First-principles data

Crystal & Symmetry & System & Functional & Remark & Result \\
\hline
defect chalcopyrite Al$_{2}$ZnSe$_{4}$ & - & -2% [001] uniaxial strain & r²SCAN & without LO-TO splitting & highest phonon wavenumber at q = 0 (without LO–TO splitting) 374 cm^-1 \\
NaCl-type HfC & - & +0.5% biaxial strain parallel to (001) & GGA-PBE & without LO-TO splitting & highest phonon wavenumber at q = 0 (without LO–TO splitting) 432 cm^-1 \\
Mo$_{2}$S$_{3}$Se & P3m1 & - & LDA & - & conduction-band effective mass 0.56 m₀ \\
L12 GaFe$_{3}$ & - & uniaxial [001] strain of +3%, laterally clamped & GGA-PBEsol & - & calculated E$_{gap}$ 0.00 eV \\
WSnS$_{3}$Se & P3m1 & +2% (0001) biaxial strain, out-of-plane dimension fixed & PBE+D3(BJ) & - & strain-induced change in total energy 11.02 meV atom⁻¹; average in-plane normal stress (+ tensile, − compressive) 4.363 GPa \\
SnTiPb$_{2}$O$_{6}$ & Fm$\bar{3}$m & - & GGA-PBE & - & conduction-band effective mass 0.31 m₀ \\
Cd2Ta2O7 & Fd-3m & +4.5% biaxial strain in the (110) plane, other dimensions held & SevenNet-l3i5 (machine-learned potential) & - & strain-induced change in total energy 55.80 meV atom⁻¹; average in-plane normal stress (+ tensile, − compressive) 13.66 GPa \\
Co3NiSi8 & Cmmm & +2% biaxial strain in the (010) plane & PET-OMAD-S (machine-learned potential) & - & strain-induced change in total energy 7.753 meV atom⁻¹; average in-plane normal stress (+ tensile, − compressive) 4.870 GPa \\